Computed values

Calculations on a film, in (110) orientation, of MgLaNiAl (slab thickness of about 8 Å, surface indexed in the ordered cell) with DFT-HSE06 yield a DOS within ~0.2 eV of E$_F$ of 0.495 states/eV per atom. Calculations on PtPdNi$_2$(11$\bar{2}$0) surface (space group R$\bar{3}$m, No. 166) (5.3-Å-thick slab) with DFT-r2SCAN yield a DOS within ~0.2 eV of E$_F$ of 1.062 states/eV per atom, a spin polarization near the Fermi level of -35.88 % and a largest on-site spin moment of 1.051 μB. With DFT (LDA), we obtain for Fe$_3$As (space group P6$_3$/mmc, No. 194) a magnetization M of 1.75 μ_B/atom. With vdW-DF3-opt2, we obtain for Y substituting for Zr (next to 4 Al, 4 Pd and 4 Zr) in Zr3Pd2Al (space group P4/mmm) (1 in 12) a DOS within ~0.4 eV of E$_F$ of 0.921 states/eV per atom. With rVV10, we obtain for a sheet of Mn2GeBr6 (space group C2/m) (2 layers) a cleaving energy of 0.27 J/m². Calculations on a Ti-on-Y substitution (Ti$_{Y}$) in Y$_2$Sc$_6$O (space group Fm$\bar{3}$m, No. 225) (substitution level 1/8) with DFT-HSE06 yield a DOS within ~0.4 eV of E$_F$ of 1.180 states/eV per atom. With PET-OMat-S (machine-learned potential), we obtain for a neutral vacancy on the Au sublattice (V$_{Au}$) (site 4 of 5) in Sr$_2$Au$_7$Zn (space group P$\bar{4}$m2, No. 115) (30-atom cell, μ$_i$ = μ$_i$(pure element)) a defect formation enthalpy ΔH$_f$ of 0.57 eV. With DFT-HSE06, we obtain for a neutral vacancy on the Nb sublattice (V$_{Nb}$) (site 2 of 6) in Nb$_{14}$WRh (space group Cmmm, No. 65) (32-atom simulation cell) a DOS within ~0.4 eV of E$_F$ of 0.868 states/eV per atom. With HSE12, we obtain for Ti$_3$Ru$_2$(1 1 0) surface (space group P4/mmm, No. 123) (6.5-Å-thick slab) a computed band gap of 0.00 eV. With DFT-PBEsol, we obtain for a neutral vacancy on the Te sublattice (V$_{Te}$) (site 6 of 10) in MgCdZn$_8$Te$_{10}$ (space group P1, No. 1) (40-atom cell, μ$_i$ = μ$_i$(pure element)) a defect formation enthalpy ΔH$_f$ of 3.11 eV. With DFT-r2SCAN, we obtain for a neutral vacancy on the S sublattice (V$_{S}$) (site 2 of 5) in Hf$_2$Zr$_2$TaS$_{10}$ (space group P$\bar{3}$m1, No. 164) (45-atom cell, μ$_i$ = μ$_i$(pure element)) (remark: doubtful: it includes the strain energy of another functional's geometry) a defect formation enthalpy ΔH$_f$ of 2.53 eV. With DFT-r2SCAN, we obtain for Nb$_6$TaMo (space group Cmcm, No. 63) a volume per atom of 17.6 Å3/atom. With DFT-PBEsol, we obtain for pyroxene CaZnGe$_2$O$_6$(0 0 1) surface (7.9-Å-thick slab) an ionisation energy of 6.59 eV. Calculations on a neutral Mg-on-Si antisite (Mg$_{Si}$) in a sheet of MgSnSi$_2$O$_6$ (30-atom cell, μ$_i$ = μ$_i$(pure element)) with DFT-HSE06 (remark: doubtful: it includes the strain energy of another functional's geometry) yield a defect formation enthalpy ΔH$_f$ of 5.88 eV. With DFT-PBEsol, we obtain for ErTl(1 1 0) surface (space group Pm$\bar{3}$m, No. 221) (10.6-Å-thick slab) a magnetization M of 1.21 μ_B/atom. Calculations on the (100) surface of In3GaAl2N6 (space group C2) (9.9 Å film) with DFT-PBEsol yield an electron affinity (EA) of 4.45 eV. With DFT-HSE06, we obtain for Rb$_2$PdO$_2$(0 1 0) surface (space group Cmc2$_1$, No. 36) (11.2-Å-thick slab) a specific surface energy of 0.58 J/m². With DFT-HSE06, we obtain for CuCo$_3$Ni$_2$S$_8$ (space group R3m, No. 160) a DOS within ~0.4 eV of E$_F$ of 0.324 states/eV per atom. With DFT-HSE06, we obtain for a neutral vacancy on the As sublattice (V$_{As}$) (next to 4 Ga) in ordered In$_{0.375}$Ga$_{0.625}$As (space group Fmm2, No. 42) (32-atom cell, μ$_i$ = μ$_i$(pure element)) (remark: doubtful: it includes the strain energy of another functional's geometry) a defect formation enthalpy ΔH$_f$ of 3.65 eV. Calculations on ZrMoWO$_8$ (space group Cc, No. 9) with DFT-r2SCAN yield a crystal density of 5.769 g/cc, a nearest-neighbor distance averaged over all atoms of 1.837 Å, a cell parameter a of 11.64 Å, a lattice parameter b of 7.796 Å, a cell parameter along the c axis of 7.494 Å and an angle between the a and c axes of the conventional cell of 122.3 degrees. Calculations on NbMnCoGa(1 1 0) surface (space group F$\bar{4}$3m, No. 216) (6.2-Å-thick slab) with HISS (remark: doubtful: it includes the strain energy of another functional's geometry) yield a specific surface energy of 0.66 J/m². Calculations on SnPtGe (space group F-43m) with optB88-vdW yield a volume per atom of 22.0 Å3/atom. Calculations on LaPtGa$_2$Al (space group Imm2, No. 44) with DFT-PBEsol yield a DOS within ~0.2 eV of E$_F$ of 0.481 states/eV per atom, a Hill shear modulus of 44.27 GPa, an aggregate Young's modulus Y (VRH) of 115.7 GPa, a ν$_{VRH}$ of 0.307, a longitudinal wave velocity of the polycrystalline aggregate of 4.333 km/s and an aggregate shear-wave velocity V$_S$ of 2.287 km/s. With PBEsol+D3(BJ), we obtain for a neutral In-on-Sr antisite (In$_{Sr}$) in SrLaIn (space group P6$_3$/mmc, No. 194) (36-atom cell, μ$_i$ = μ$_i$(pure element)) (remark: doubtful: it includes the strain energy of another functional's geometry) a defect formation enthalpy ΔH$_f$ of 0.27 eV. Calculations on the (010) surface of CaH2PbO2Br2 (space group Cm) (5.8 Å film) with DFT-HSE06 yield a computed band gap of 4.13 eV. With WC, we obtain for Ca$_2$Au$_3$InAl$_4$ (space group P$\bar{4}$m2, No. 115) a DOS within ~0.4 eV of E$_F$ of 0.400 states/eV per atom. With DFT-PBEsol, we obtain for a Li-on-Ag substitution (Li$_{Ag}$) in BaAgTeF (space group P4/nmm, No. 129) (substitution level 1/8) a computed largest energy gap near the Fermi level of 1.702 eV and a computed HOMO-LUMO energy gap ΔE$_{HL}$ of 1.702 eV. With SevenNet-l3i5 (machine-learned potential), we obtain for a neutral vacancy on the N sublattice (V$_{N}$) in Ga$_5$N$_2$As$_3$ (space group C2, No. 5) (30-atom cell, μ$_i$ = μ$_i$(pure element)) a defect formation enthalpy ΔH$_f$ of 0.79 eV. Calculations on Cu$_2$MnGeTe$_4$ (space group Fmm2, No. 42) with SevenNet-0 (machine-learned potential) yield a volume per atom of 28.4 Å3/atom. With DFT-r2SCAN, we obtain for TaV$_3$Cr$_2$Co$_2$ (space group I4mm, No. 107) (remark: doubtful) a crystal density of 8.973 g/cc, a nearest-neighbor distance averaged over all atoms of 2.527 Å, a cell parameter a of 4.194 Å, a cell parameter along the c axis of 11.69 Å, an average distance between Ta and its 14 nearest neighbours of 2.745 Å and an average distance between V and its 14 nearest neighbours of 2.719 Å. Calculations on a neutral Nb vacancy in Nb3N2 (space group R-3c) (40-atom cell) with optB88-vdW yield a DOS within ~0.4 eV of E$_F$ of 0.401 states/eV per atom. Calculations on YAuAl (space group Pnma, No. 62) with r2SCAN+rVV10 yield a DOS within ~0.4 eV of E$_F$ of 0.465 states/eV per atom.